Simulation summary

compound  space group  system  method  remark  result
CoPtZn2  Fm-3m  Ga substituting for Zn, 1 in 16  DFT-PBEsol  -  a-axis length 5.881 Å; average nearest-neighbor distance at the 8-coordinate dopant site 2.527 Å; relative variation of the volume per atom 0.185 %
PtCu2  P-3m1  (10-10) surface, 6.9 Å film  hybrid DFT (HSE06)  doubtful: it includes the strain energy of another functional's geometry  E_surf 1.8 J/m²
Ba4ScPb3O12  Im-3m  As substituting for Pb, 1 in 6  DFT (r2SCAN)  -  DOS within ~0.4 eV of E_F 0.505 states/eV per atom
I₂K  C2/m, #12  -  hybrid DFT (HSE06)  doubtful: it includes the strain energy of another functional's geometry  formation energy from the elements -1.1 eV per atom
GeTiV(001) surface  P4/nmm, #129  21.0 Å thick  PBEsol+DMFT  -  largest persistent d-electron local moment in the paramagnet 0.609 μB; max. instantaneous d moment 1.857 μB; mass enhancement m*/m 1.413
MnHfAs2  P-3m1  -  DFT (LDA)  doubtful: it includes the strain energy of another functional's geometry  formation energy from the elements -0.5 eV per atom
AuPtSn₂Sr(100) surface  P4/nmm, #129  4.7 Å thick  DFT (r2SCAN)  -  average distance from each atom to its closest neighbor 2.768 Å; geometric slab thickness excluding atomic radii 3.439 Å; min. internuclear distance 2.644 Å
rock-salt MnN  Fm-3m, #225  Ag incorporated on the Mn sublattice (AgMn), 1/16 substitution  hybrid DFT (HSE06)  not the ground state  ΔE_sub 3.5 eV
AsCdPSn  I2₁2₁2₁, #24  -  DFT (r2SCAN)  -  a-axis length 5.998 Å; unit-cell edge length b 6.061 Å; lattice parameter c 11.82 Å
B₂Ni₅Y  Immm, #71  -  DFT (LDA)  -  DOS within ~0.4 eV of E_F 0.529 states/eV per atom
Ga6Se5S  P3m1  neutral Se interstitial, 36-atom cell, from the pure elements  PET-OMat-S (machine-learned potential)  doubtful: it includes the strain energy of another functional's geometry  formation energy 2.0 eV
InLa₃O₆  Cmc2₁, #36  Cd incorporated on the In sublattice (CdIn), 1/4 substitution  r²SCAN+rVV10  -  ΔE_sub 2.9 eV